Computed values

r2SCAN meta-GGA run on Sr2O(CN2) [C2/c] finished: volume = 16.3 Å³/atom